Simulation summary

When the aqueous-phase conversion of [Sb(OH)4]⁻ to [Sb(C2H3O2)(OH)3]⁻ by C2H4O2 with release of H2O (ligand, in any protonation state: acetate) is calculated with ωB97M-V/SMD//B3LYP-D4 with 12 explicit outer waters (remark: not checked against measurements, and ωB97M-V/SMD's mean absolute error on binding constants is 1.8 log units), the log_10 K (25 °C) is 7.7 and the standard Gibbs free energy of reaction at 25 °C is -43.7 kJ/mol.
When the reaction C2H2(g) → C2H2* (addition to dangling bonds; one C atom bonds to the bare site) at a bare C atom at a step's edge on otherwise H-terminated 4H-SiC(0001) with bilayer steps (neighbouring C capped by H, 2.62 nm² simulation cell) is calculated with transition-state theory on ωB97M-V//r2SCAN+rVV10 with a CCSD(T) cluster correction (remark: r2SCAN+rVV10 missed its lab check on barriers), the log10 of the number of barrier crossings per second per free site from the gas at 1 Torr, 1100 °C is 2.6, the log10 of the number of barrier crossings per second per free site from the gas at 1 Torr, 1350 °C is 2.8 and the log10 of the number of barrier crossings per second per free site from the gas at 1 Torr, 1600 °C is 2.9.
When wurtzite AlN with Mg on 8.33% of the cation sites and Ti on 8.33% of the cation sites ((0001) film at -1% biaxial strain, one quasi-random Al40Mg4Ti4N48 cell, single domain) is calculated with LDA (remark: not checked against measurements), the piezoelectric tensor element e33 is 1.77 C/m², the piezoelectric tensor element e31 is -0.72 C/m², the piezoelectric tensor element e15 is -0.38 C/m² and the effective thin-film piezoelectric coefficient e31,f is -1.39 C/m².
When a Ga atom (bonded to 4 O; 3.20 Å from the defect) at interstitial H (charge +1; as a hydroxyl; nearest metals Ga at 2.3 Å, Ga at 2.3 Å, Ga at 2.8 Å, Ga at 2.8 Å and Ga at 3.2 Å) in a-Ga2O3 is calculated with r2SCAN (remark: such values missed their lab check; a learned potential made the glass), the C_Q(⁷¹Ga) is 10.5 MHz and the EFG tensor asymmetry is 0.50.
When the reaction Si-C + NH3 → Si-NH2 + H-C of one molecule with one Si-C bond in amorphous silicon oxycarbide with 9% C and no H (modelled as Si42C10O64) (at one 2.05 Å bond picked for a low transition state, with the attacked Si bonded to 2 O and 2 C, and the leaving C to 4 Si at angles of 100°, 101° and 113° to the bond) is calculated with r2SCAN+rVV10 (remark: this method missed its lab check on reaction energies; the glass is a bond-switching model), the reaction energy relative to the gas-phase molecule and the pristine glass (negative = exothermic) is -0.45 eV.
We ran r2SCAN on a Ga atom (bonded to 4 O; 3.46 Å from the defect) at interstitial H (charge +1; as a hydroxyl; nearest metals In at 2.4 Å, Ga at 2.7 Å, In at 2.7 Å, In at 2.8 Å and In at 2.9 Å) in amorphous In-Ga oxide (In:Ga = 3:1) (remark: not checked against measurements; a learned potential made the glass; without the cell's charged background, about 0.2 eV higher per unit of positive charge; with the core hole its sign may differ) and found that its initial-state gallium 1s core-electron binding energy minus its mean value in the film without defects is 0.11 eV and its initial-state contribution to the Ga 1s binding energy shift, referenced to the same atom with no defect present is 0.10 eV.
We ran scalar-relativistic r2SCAN on an isolated pair of neutral Sn and Au atoms (lowest electronic state found, relative to the separate atoms) (remark: not checked against measurements) and found that its V(r = 0.9 Å) is 510.1 eV, its V(r = 1 Å) is 324.2 eV, its V(r = 1.1 Å) is 209.3 eV, its V(r = 1.2 Å) is 136.3 eV, its V(r = 1.3 Å) is 87.58 eV and its V(r = 1.4 Å) is 56.06 eV.
When the As–Pb pair (neutral atoms, isolated) (lowest electronic state found, interaction energy divided by the bare nuclear Coulomb repulsion) is calculated with scalar-relativistic r2SCAN (remark: not checked against measurements), the screening function at r = 0.35 Å is 0.0837, the screening function at r = 0.4 Å is 0.0661, the screening function at r = 0.45 Å is 0.0525, the screening function at r = 0.5 Å is 0.0416, the screening function at r = 0.6 Å is 0.0267 and the screening function at r = 0.7 Å is 0.0179.
When the gas-phase DEA pathway from Ta(OH)3 to the fragment anion OH⁻ and its neutral counterpart Ta(OH)2 is calculated with CCSD(T)//ωB97X-D3(BJ) (remark: not checked against measurements; a ground state's spin is unsure), the thermochemical threshold at 0 K is 3.49 eV.
We ran r2SCAN on interstitial oxygen in monoclinic hafnium dioxide (overall spin moment 0 μB when the defect charge is +2, 1 μB when it is +1) (remark: one charge would lose its carrier to a band; such energies were too low in their lab check) and found that its photon energy of vertical emission on electron capture at charge +2, if radiative is 1.25 eV.
When a C atom (in C2H5; bonded to 2 H and C, and to Ir of the surface) of reacted ZnEt2 (split into C2H5Zn (on Ir) and C2H5 (on Ir)) on Ir(111) (clean surface) (surface coverage 0.98 nm⁻²) is calculated with RPBE ΔSCF on r2SCAN+rVV10 geometries (remark: not checked against measurements; other products may be lower), the core-level C 1s binding-energy shift (relative to C bonded to 2 H, C and Zn in gaseous ZnEt2, after adding the adsorbate-free surface's work function) is -1.13 eV.
When the gas-phase reaction Ta(NtBu)I3 → Ta(NtBu)I2 + I is calculated with ωB97M-V//PBE0-D3(BJ), the BDE at 298 K is 314.9 kJ/mol, the ΔG (298 K, 1 bar) is 267 kJ/mol, the ΔG (500 K, 1 bar) is 233 kJ/mol and the ΔG (700 K, 1 bar) is 199 kJ/mol.
When the gas-phase reaction B(NMe2)2(OiPr) → B(NMe2)2 + OiPr is calculated with ωB97M-V//PBE0-D3(BJ) (remark: not checked against measurements), the BDE at 298 K is 542.2 kJ/mol, the ΔG (298 K, 1 bar) is 482 kJ/mol, the ΔG (500 K, 1 bar) is 439 kJ/mol and the ΔG (700 K, 1 bar) is 397 kJ/mol.
We ran PBE0-D3(BJ)//ωB97X-D3(BJ) on the gas-phase electron-impact dissociative ionization InH2(NiPr2) + e⁻ → NiPr2⁺ (rearranged) + InH2 + 2e⁻ (remark: not checked against measurements) and found that its thermochemical threshold at 0 K is 7.69 eV.
We ran r2SCAN on an isolated 3.13 nm thick (100) slab of cubic ruthenium monoaluminide (RuAl) (Pm-3m) (21-atomic-layer slab with two Al-terminated surfaces) (remark: this method missed its lab check on elements' work functions) and found that its work function is 3.17 eV.
We ran CCSD(T)//ωB97X-D3(BJ) on electron-impact ion-pair formation from gas-phase PtI4 giving rearranged PtI3⁺ and I⁻ (remark: not checked against measurements; a ground state's spin is unsure) and found that its thermochemical threshold at 0 K is 6.75 eV.
When magnesium incorporated on the indium sublattice adjacent to fluorine incorporated on the oxygen sublattice in bixbyite indium sesquioxide (Ia-3) (energetically preferred configuration in each charge state) is calculated with HSEsol (remark: not checked against measurements), the P_min (q = 0), lowest principal value of the elastic dipole tensor Pij (P > 0 for expansion) is -4.4 eV, the intermediate eigenvalue of the elastic dipole tensor in charge state 0 (positive for lattice expansion) is -3.6 eV and the maximum eigenvalue of the elastic dipole tensor Pij for q = 0 (positive = expansive) is -2.9 eV.
We ran scalar-relativistic r2SCAN on the Zn–I pair (neutral atoms, isolated) (best candidate found for the electronic ground state) and found that its E_HOMO at R = 0.7 Å is -2.17 eV, its E_HOMO at R = 0.8 Å is -2.00 eV, its E_HOMO at R = 0.9 Å is -2.24 eV, its E_HOMO at R = 1 Å is -2.60 eV, its E_HOMO at R = 1.1 Å is -3.00 eV and its E_HOMO at R = 1.2 Å is -3.38 eV.
We ran r2SCAN+rVV10 on atomic N adsorbed on fluorinated wurtzite ZnO(10-10), with 11.9 F per nm² (coverage of 0.75 nm⁻²) (remark: the surface is metastable, as it has a lower form; a bond of the surface opens) and found that its Q_Bader(adsorbate), net is -0.60 e, its ΔE_vac on adsorption is -0.09 eV and its unsigned net spin moment of the adsorbate by Hirshfeld population analysis is 0.40 μ_B.
We ran transition-state theory on HSE06-D3(BJ)//r2SCAN+rVV10 on tetrakis(dimethylamido)hafnium adsorbed on a full inhibitor layer of bis(dimethylamino)dimethylsilane (bound by SiMe2(NMe2)2 + H* → SiC4H12N* + C2H7N; 2.0 per nm²) on β-Si3N4(0001) with 6.0 OH and 6.0 NH per nm² (1.50 nm² cell) (remark: not checked against measurements; the slab has a lower form; with estimated vibrations) and found that its base-10 logarithm of the rate constant for desorption of the intact molecule in s⁻¹ at 150 °C is 12.5.
When gaseous Ga(NCO)3 (name: tris(isocyanato)gallium) is calculated with binary-encounter-Bethe (BEB) theory on Hartree-Fock orbitals with an ωB97M-V threshold (remark: not checked against measurements), the kiz (Maxwellian, Te = 2 eV) is 1.2e-16 m³/s, the kiz (Maxwellian, Te = 3 eV) is 1.3e-15 m³/s, the kiz (Maxwellian, Te = 5 eV) is 1.1e-14 m³/s and the kiz (Maxwellian, Te = 10 eV) is 7e-14 m³/s.
We ran HSE06 + Boltzmann transport with a constant mean free path on EuGe2-type barium silicide (geometry optimized at the r²SCAN level) (remark: the same calculation in r2SCAN missed its lab check) and found that its 295 K Hall concentration (unsigned, from the mean Hall coefficient) is 2.40 ×10²² cm⁻³ and its Hall mobility per nm of mean free path at 295 K is 0.812 cm²/(V s).
When an O atom (bonded to H and C) of intact adsorbed EtCOOH on clean Si-Co-Si trilayer-terminated CoSi2(111) (surface coverage 0.91 nm⁻²) is calculated with r2SCAN ΔSCF on r2SCAN+rVV10 geometries (remark: its lab check passed, but had no case like this; at best metastable, as a reacted form is lower), the O 1s XPS peak position on a Fermi-referenced binding-energy scale calibrated with one measured line is 533.44 eV.
When the etch step (*Si)2(*SiCl)SiCl + HCl(g) → (*Si)(*SiCl)SiCl2 + *SiH (HCl breaking the Si-Si back bond; biaxially strained by +2%) on Cl-Si(100) surface (2×1, 1 Cl on each dimer atom) (supercell cross-section 1.23 nm²) is calculated with transition-state theory on HSE06-D3(BJ)//r2SCAN+rVV10 (remark: r2SCAN+rVV10 missed its lab check on barriers), the decadic logarithm of the barrier-crossing frequency per vacant site in s⁻¹ from the gas at 1 Torr and 25 °C is -20.5, the decadic logarithm of the barrier-crossing frequency per vacant site in s⁻¹ from the gas at 1 Torr and 250 °C is -10.5, the decadic logarithm of the barrier-crossing frequency per vacant site in s⁻¹ from the gas at 1 Torr and 600 °C is -5.1, the log10 of the rate constant in s⁻¹ for reaction from the adsorbed state at 25 °C is -14.8 and the log10 of the rate constant in s⁻¹ for reaction from the adsorbed state at 250 °C is -4.0.
When hexagonal Al3Ni2Y (P6/mmm) (geometry optimized at the r²SCAN level) is calculated with LAK, the vF (Fermi-surface average) is 5.60 ×10⁵ m/s.
When NH3 on (2×2)-reconstructed GaAs(100) with one H per surface As dimer (undissociated, 0.78 molecules/nm²) is calculated with ωB97M-V//r2SCAN+rVV10 (remark: not checked against measurements), the adsorption energy, negative when adsorption is favourable is -0.38 eV.
We ran detailed balance with unit sticking on optB88-vdW//rev-vdW-DF2 on HCHO on Si-terminated TaSi2(10-12) (remark: the same calculation in rev-vdW-DF2 missed its lab check on binding energies; the surface itself rearranges) and found that its lg(k_des/s⁻¹) at T = 200 °C is -3.1, its lg(k_des/s⁻¹) at T = 300 °C is 0.4 and its lg(k_des/s⁻¹) at T = 400 °C is 2.9.
We ran RPBE//rev-vdW-DF2 on CH3CH(CH3)OH adsorbed on Rh(111) precovered with 3.0 PF3 per nm² (1.01 nm² cell) (remark: the same calculation in rev-vdW-DF2 missed its lab check on clean surfaces) and found that its surface binding energy of the adsorbate, Eb (negative if bound) is 0.09 eV and its change in adsorption energy relative to the clean surface (positive = weaker binding) is 0.03 eV.
We ran rev-vdW-DF2 on cod adsorbed on Si-terminated IrSi(011) (axes b < a < c) (cod: 1,5-cyclooctadiene) (remark: this method missed its lab check on binding energies) and found that its harmonic ΔG_ads at 200 °C, 10 Pa is -0.33 eV, its harmonic ΔG_ads at 300 °C, 10 Pa is -0.01 eV and its harmonic ΔG_ads at 400 °C, 10 Pa is 0.31 eV.
When the reaction [C4H8O]H* + MoO2Cl2 → [C4H8O]MoOCl2(OH)* at a full inhibitor layer of butanal (bound by butanal + H* → C4H9O*; 3.0 per nm²), less one molecule per cell, on hydroxylated monoclinic ZrO2 (-111) surface with a bridging OH density of 4.5 nm⁻² (surface cell area 1.33 nm², p = 10 Pa) is calculated with transition-state theory on HSE06-D3(BJ)//r2SCAN+rVV10 (remark: not checked against measurements; with estimated vibrations), the log10 of the surface reaction rate constant relative to the adsorbed state, k in s⁻¹, T = 400 °C is -5.4.
We ran r2SCAN+rVV10 on a free-standing (001) film of 12 cation layers cut from tetragonal (P42/nmc) Hf0.5Zr0.5O2 (indexed on a 3.6 × 3.6 × 5.2 Å cell, Hf and Zr in alternate planes, bare) (remark: this method missed its lab check) and found that its interlayer relaxation between cation layers 1 and 2 relative to the bulk (numbered from the surface, averaged over both faces) is 1.7 %, its interlayer relaxation between cation layers 2 and 3 relative to the bulk (numbered from the surface, averaged over both faces) is 0.7 %, its interlayer relaxation between cation layers 3 and 4 relative to the bulk (numbered from the surface, averaged over both faces) is 0.2 %, its interlayer relaxation between cation layers 4 and 5 relative to the bulk (numbered from the surface, averaged over both faces) is 0.0 %, its interlayer relaxation between cation layers 5 and 6 relative to the bulk (numbered from the surface, averaged over both faces) is 0.0 % and its interlayer relaxation between cation layers 6 and 7 relative to the bulk (numbered from the surface, averaged over both faces) is 0.0 %.
When gaseous Ti(NMe2)3 (name: tris(dimethylamido)titanium) is calculated with binary-encounter-Bethe (BEB) theory on Hartree-Fock orbitals with an ωB97M-V threshold (remark: not checked against measurements; Hartree-Fock's electronic state may differ from DFT's), the maximum total electron ionization cross section σ_max is 27.2 Å² and the electron energy E_max at peak ionization cross section is 76 eV.